- PtGe2 in No. 58, +1% biaxial strain parallel to (100): GGA-PBE longest Pt bond length in the first coordination shell 2.572 Å, ε⊥ (normal to the (100) plane) -1.067 %
- PtPdAu2 in P2/m, +0.5% uniaxial strain along [001]: GGA-PBE longest Pt bond length in the first coordination shell 2.875 Å, mean strain normal to the load axis -0.181 %
- MnP-type PtSi, under uniaxial strain of +2% in the [001] direction: GGA-PBEsol longest Pt bond length in the first coordination shell 2.933 Å, mean strain normal to the load axis -0.687 %
- Sn4Pt in No. 68, +0.75% biaxial strain parallel to (001): DFT-LDA longest Pt bond length in the first coordination shell 2.785 Å, ε⊥ (normal to the (001) plane) -0.604 %